Compound, Symmetry, Case, Method, Remark, Result, experimental value
(110) B2 YIr surface, -, 9.6 Å film, DFT (PBEsol), doubtful, density of states within about 0.2 eV of the Fermi level 0.511 states/eV per atom, -
cubic YB12 (yttrium dodecaboride), #225, "(001) facet, 11.2 Å film", DFT (PBE), -, density of states within about 0.2 eV of the Fermi level 0.173 states/eV per atom, -
(101) tetragonal Ba1 Ir2 P2 surface, #139, 7.5 Å film, DFT (PBE), -, density of states within about 0.2 eV of the Fermi level 0.264 states/eV per atom, -
C49 HfSi2, Cmcm, "(001) surface, 7.3 Å film", DFT (PBE), -, density of states within about 0.2 eV of the Fermi level 0.353 states/eV per atom, -
MnP-type MoAs, Pnma, "(100) surface, 9.1 Å film", DFT (PBE), -, density of states within about 0.2 eV of the Fermi level 0.814 states/eV per atom, -
(010) monoclinic Al2 As1 Sb1 surface, #8, 10.6 Å film, DFT (PBEsol), -, density of states within about 0.2 eV of the Fermi level 0.451 states/eV per atom, -
WMoSi4, Cmmm, "(100) surface, 9.1 Å film", DFT (PBEsol), -, density of states within about 0.2 eV of the Fermi level 0.483 states/eV per atom, -
(110) tetragonal C4 Nb1 Ta3 surface, #123, 11.2 Å film, DFT (PBE), -, density of states within about 0.2 eV of the Fermi level 0.330 states/eV per atom, -
NiAs-type chromium antimonide, -, -, DFT (PBE), -, density of states within about 0.2 eV of the Fermi level 0.515 states/eV per atom; mean Fermi velocity 4.977 10⁵ m/s; spin polarisation near the Fermi level 30.28 %; largest spin moment on one atom 3.160 μB, "ordered moment 2.7 μB (hexagonal, for Cr, neutron diffraction)"
(101) tetragonal Co2 Ni1 Si6 surface, #139, 14.8 Å film, DFT (PBE), -, density of states within about 0.2 eV of the Fermi level 0.348 states/eV per atom, -
1T-titanium diselenide, -, "ultrathin sheet, 3 layers", DFT (LDA), -, density of states within about 0.2 eV of the Fermi level 0.311 states/eV per atom, -
(010) C54 titanium disilicide surface, #70, 8.1 Å film, DFT (PBE), -, density of states within about 0.2 eV of the Fermi level 0.522 states/eV per atom, -